ZrSiPo (P4/nmm), spin-orbit: if heavy / the Boltzmann equation for a metal (on r2SCAN's electron-phonon coupling, with PBEsol's spin-orbit correction) / phonon-limited resistivity at 300 K in r2SCAN, with any correction for spin-orbit coupling 34.98 μΩ cm / phonon-limited resistivity at 300 K along the best direction 24.44 μΩ cm / ratio of the highest to the lowest resistivity by direction 10.37 / mean free path of electrons at 300 K in r2SCAN, with any correction for spin-orbit coupling 8.3 nm / Drude lifetime of the electrons at 300 K in r2SCAN, with any correction for spin-orbit coupling 14.1 fs / resistivity at 300 K of a square wire 8 nm wide in r2SCAN, with any correction for spin-orbit coupling 44.3 μΩ cm
Pd₂Cu₅Ga (P4/mmm), spin-orbit: if heavy / phonons alone in r2SCAN, at 300 K / phonon-limited resistivity at 300 K in r2SCAN, with any correction for spin-orbit coupling 6.71 μΩ cm / mean free path of electrons at 300 K in r2SCAN, with any correction for spin-orbit coupling 24.0 nm
LiPt₃Be₂ (P4/mmm), spin-orbit: if heavy / the Boltzmann equation for a metal (on r2SCAN's electron-phonon coupling, with PBEsol's spin-orbit correction) / phonon-limited resistivity at 300 K in r2SCAN, with any correction for spin-orbit coupling 3.37 μΩ cm / phonon-limited resistivity at 300 K along the best direction 3.13 μΩ cm / ratio of the highest to the lowest resistivity by direction 1.27 / mean free path of electrons at 300 K in r2SCAN, with any correction for spin-orbit coupling 52.1 nm / Drude lifetime of the electrons at 300 K in r2SCAN, with any correction for spin-orbit coupling 39.1 fs / resistivity at 300 K of a square wire 8 nm wide in r2SCAN, with any correction for spin-orbit coupling 21.1 μΩ cm
LaGe (Pnma), spin-orbit: if heavy / phonons alone in r2SCAN, at 300 K / phonon-limited resistivity at 300 K in r2SCAN, with any correction for spin-orbit coupling 80.17 μΩ cm / mean free path of electrons at 300 K in r2SCAN, with any correction for spin-orbit coupling 2.8 nm